H-covered 4H-SiC(0001) with bilayer steps, reaction NH2(g) + H* → NH3(g) (abstraction by a radical) at a surface C atom at a step's edge, 2.62 nm² cell by RPBE//r²SCAN+rVV10 (remark: r2SCAN+rVV10 missed its lab check on barriers) => activation energy from the adsorbed state 0.30 eV, energy of the transition state above the separated reactants 0.29 eV, barrier for the back reaction of the adsorbed products 0.77 eV, overall reaction barrier, maximum energy rise from any state to a subsequent state, including product desorption 0.30 eV
F-covered amorphous Al2O3 (7.2 F atoms/nm²), ligand transfer F* + AlCl(CH3)2 → CH3* + AlFCl(CH3), which hands CH3 to a top Al atom (originally bonded to 2 O and 2 F), surface unit cell of 1.11 nm² by RPBE//r²SCAN+rVV10 (remark: r2SCAN+rVV10 missed its lab check on barriers; a higher saddle may lie on the way; one patch of a glass that a learned potential made; the surface is metastable, as it has a lower form) => activation energy from the adsorbed state 0.93 eV, ΔE_TS (relative to the separated reactants) 0.03 eV, E_TS − E_products(ads) 0.46 eV, overall activation energy with desorption included, taken as the largest climb from any state to a later one 0.93 eV
amorphous SiO2 slab with an areal density of 4.1 OH per nm², etch step (*O)SiF3 + CF2(g) → SiF3-CF2-*O (CF2 inserting into the Si-O back bond; once the site has reacted with 2 HF), initial first coordination shell of one Si: F at 1.56, 1.57, 1.57 Å and O at 1.60 Å, in-plane cell area 1.45 nm² by ωB97M-V//r²SCAN+rVV10 with a CCSD(T) cluster correction (remark: r2SCAN+rVV10 missed its lab check on barriers; one patch of a glass that a learned potential made; one site of one small amorphous model; the surface is metastable, as it has a lower form) => activation energy from the adsorbed state 0.98 eV, ΔE_TS (relative to the separated reactants) 0.60 eV, E_b,rev 1.16 eV
Ge(001)-(2×1):H surface, apart from the reacting sites, reaction Cl* + H* → HCl(g) (recombinative desorption; both atoms leave one Ge atom) with both atoms from the first of two neighbouring top atoms that aren't dimerised (GeH-Cl and SnH-H), surface cell area 2.56 nm² by HSE06-D3(BJ)//r²SCAN+rVV10 (remark: r2SCAN+rVV10 missed its lab check on barriers) => activation energy 1.99 eV, barrier for the back reaction of the adsorbed products 0.97 eV
H-terminated Si(100)-(2×1), one H per dimer atom, etch step (*Ge)2(*GeH)SiH + HCl(g) → (*Ge)2SiHCl + *GeH2 (HCl breaking the Si-Ge dimer bond; Ge in place of three of the site's Si neighbours), surface unit cell of 1.18 nm² by r²SCAN+rVV10 (remark: this method missed its lab check on barriers) => activation energy from the adsorbed state 1.31 eV, ΔE_TS (relative to the separated reactants) 1.18 eV, E_b,rev 2.01 eV, overall energy barrier (largest energy rise from any state to any later state) 1.31 eV
amorphous Si3N4 with 4.3 NH2 and 4.3 NH per nm², carrying the product of N-H* + RuCp2 → N-Ru(C5H5)* + CpH, reaction Ru(C5H5)* + H2 → RuH* + CpH, 1.16 nm² surface unit cell by HSE06-D3(BJ)//r²SCAN+rVV10 (remark: not checked against measurements; from a constrained structure, not a true saddle; its edge-sharing tetrahedra may be unusually reactive; one patch of a glass that a learned potential made; the reference surface relaxed to a lower form; the slab has a lower form; the surface rearranged as it relaxed) => activation barrier from the adsorbed state 0.83 eV, saddle-point energy relative to the isolated reactants 0.72 eV
amorphous HfO2 with 6.7 OH per nm², reaction O-H* + Hf(MeCp)2Me2 → O-Hf(MeCp)2Me* + CH4 (Hf(MeCp)2Me2 = dimethylbis(methylcyclopentadienyl)hafnium) at a full inhibitor layer of aniline (bound by aniline + OH* → C6H6N* + H2O; 4.2 per nm²), 1.19 nm² cell by ωB97M-V//r²SCAN+rVV10 (remark: not checked against measurements; crowded by its periodic images; from a constrained structure, not a true saddle; one patch of a glass that a learned potential made) => activation barrier from the adsorbed state 5.11 eV
hydroxylated wurtzite ZnO(0001) with 5.6 bridging OH/nm², reaction O-ZnEt* + O3 → O-Zn(OOOEt)* (oxidant's insertion; following O-H* + ZnEt2 → O-ZnEt* + C2H6; the grafted Zn is bonded to one O and one OH of the surface), surface cell area 1.08 nm² by rev-vdW-DF2//r²SCAN+rVV10 (remark: not checked against measurements; an electron probably moves on adsorption; its electronic state is in doubt; one determinant describes ozone poorly; the polar slab has an unscreened field; the surface has already gained unpaired spins) => activation energy from the adsorbed state 0.40 eV
clean TiN(100) surface, reaction toluidine → C7H8N* + H* (by C-H scission, with the H going to the surface's N; toluidine = p-toluidine), 1.16 nm² surface unit cell by rev-vdW-DF2//r²SCAN+rVV10 (remark: r2SCAN+rVV10 missed its lab check on barriers) => activation barrier from the adsorbed state 1.32 eV, saddle-point energy relative to the isolated reactants 0.01 eV
6-fold site of α-AlF3(01-12), ligand transfer F* + Al(CH3)3 → CH3* + AlF(CH3)2, which hands CH3 to a top Al atom (originally bonded to 6 F), surface unit cell of 1.92 nm² by RPBE//r²SCAN+rVV10 (remark: r2SCAN+rVV10 missed its lab check on barriers; a higher saddle may lie on the way; a lower path may exist; much of the barrier may be the way back from a partly reacted state; the saddle may be that of another motion) => activation energy from the adsorbed state 1.41 eV, ΔE_TS (relative to the separated reactants) 0.80 eV, E_TS − E_products(ads) 1.65 eV, overall activation energy with desorption included, taken as the largest climb from any state to a later one 1.41 eV
bare (111) face of copper, reaction benzotriazole → C6H4N3* + H* (by N-H scission), 0.88 nm² surface unit cell by rev-vdW-DF2//r²SCAN+rVV10 (remark: r2SCAN+rVV10 missed its lab check on barriers) => activation barrier from the adsorbed state 0.82 eV, saddle-point energy relative to the isolated reactants 0.03 eV
six-coordinated surface site of GaF3(01-12), ligand transfer F* + AlCl(CH3)2 → Cl* + AlF(CH3)2, which hands Cl to a top Ga atom (originally bonded to 6 F), surface unit cell of 2.01 nm² by HSE06-D3(BJ)//r²SCAN+rVV10 (remark: r2SCAN+rVV10 missed its lab check on barriers; a higher saddle may lie on the way; a lower path may exist) => E_a from the initial state of the path 1.04 eV, ΔE_TS (relative to the separated reactants) -1.16 eV, E_TS − E_products(ads) 1.76 eV, overall activation energy with desorption included, taken as the largest climb from any state to a later one 2.46 eV
bare IrO2(110), etch step CH3Cl(g) → CH3 (on 1 Ir) + Cl (on 1 Ir) (CH3Cl breaking its C-Cl bond), 1.20 nm² cell by r²SCAN+rVV10 (remark: not checked against measurements) => activation energy from the adsorbed state 0.88 eV, ΔE_TS (relative to the separated reactants) -0.73 eV, E_b,rev 1.81 eV
amorphous HfOF2, ligand transfer F* + Hhfac → hfac* + HF, which hands hfac to a top Hf atom (originally bonded to 6 F), 1.39 nm² cell by HSE06-D3(BJ)//r²SCAN+rVV10 (remark: r2SCAN+rVV10 missed its lab check on barriers; a higher saddle may lie on the way; one site of one small amorphous model; the barrier may be largely the molecule's release from another site) => activation energy from the adsorbed state 1.45 eV, ΔE_TS (relative to the separated reactants) -0.17 eV, E_TS − E_products(ads) 0.33 eV, overall activation energy with desorption included, taken as the largest climb from any state to a later one 1.53 eV
amorphous Si2N2O with 1.7 NH2, 3.4 OH and 3.4 NH per nm², reaction O-H* + SiHCl3 → O-SiHCl2* + HCl, 1.18 nm² cell by ωB97M-V//r²SCAN+rVV10 (remark: r2SCAN+rVV10 missed its lab check on barriers; includes a surface proton's move; its edge-sharing tetrahedra may be unusually reactive; one patch of a glass that a learned potential made; the slab has a lower form) => activation barrier from the adsorbed state 0.38 eV
Mo(110) with 0.9 I per nm² on its terrace, etch step *MoI2 + *I → MoI3(g) (the Mo is an adatom, and takes I from the terrace), 1.12 nm² cell by rev-vdW-DF2//r²SCAN+rVV10 (remark: not checked against measurements) => activation energy 0.32 eV, E_TS − E_products(ads) 0.01 eV
amorphous Ta2O5 with 4.7 OH per nm², reaction Ru(acac)3 → Ru(acac)2* + acac* (Ru(acac)3 = tris(acetylacetonato)ruthenium), 1.27 nm² cell by optB88-vdW//r²SCAN+rVV10 (remark: r2SCAN+rVV10 missed its lab check on barriers; a lower path may exist; crowded by its periodic images; one patch of a glass that a learned potential made; other bonds change too; the saddle may be that of another motion; the slab has a lower form) => activation barrier from the adsorbed state 2.36 eV, saddle-point energy relative to the isolated reactants 0.23 eV
Si(001)-(2×1)-H surface, reaction SiH2(g) + H* → SiH3* (insertion in a surface bond) at a surface Ge atom next to Si, surface cell area 2.36 nm² by r²SCAN+rVV10 (remark: not checked against measurements; no saddle was found) => activation barrier relative to the start of the reaction pathway 0.00 eV
InF3(01-12), ligand transfer F* + SiCl2(CH3)2 → Cl* + SiFCl(CH3)2, which hands Cl to a top In atom (originally bonded to 6 F), surface unit cell of 1.17 nm² by RPBE//r²SCAN+rVV10 (remark: r2SCAN+rVV10 missed its lab check on barriers) => activation energy from the adsorbed state 0.26 eV, ΔE_TS (relative to the separated reactants) 0.62 eV, E_TS − E_products(ads) 0.90 eV, overall activation energy with desorption included, taken as the largest climb from any state to a later one 0.62 eV
otherwise bare AlN(11-20), reaction H* + H* → H2(g) (recombinative desorption) at two bonded surface atoms (Al-H and N-H), surface cell area 1.07 nm² by rev-vdW-DF2//r²SCAN+rVV10 (remark: r2SCAN+rVV10 missed its lab check on barriers) => activation energy 1.48 eV, barrier for the back reaction of the adsorbed products 0.86 eV
clean Si(001)-2×1, strained by +3.0% in its plane, with its top layer of As, reaction 2 As (top layer) → As2(g) + a dimer vacancy (desorption of a group V dimer) at the two atoms of one dimer (bare As and bare As), surface cell area 2.51 nm² by r²SCAN+rVV10 (remark: not checked against measurements; for the first to leave a perfect terrace; no saddle was found) => activation energy 6.16 eV
bare Pt(111), reaction C5H14NSi* + H2 → SiMe3(NMe2) + H* at a full inhibitor layer of (dimethylamino)trimethylsilane (bound by SiMe3(NMe2) → SiC5H14N* + ½ H2; 1.8 per nm²), 1.67 nm² cell by r²SCAN+rVV10 (remark: this method missed its lab check on layers' densities and losses) => activation barrier from the adsorbed state 0.24 eV, saddle-point energy relative to the isolated reactants 0.18 eV, largest barrier from any local minimum along the path 0.82 eV, ΔE, separated reactants → adsorbed products -0.58 eV, ΔE_rxn (separated reactants → separated products) 0.71 eV, desorption energy of the gaseous by-product 1.29 eV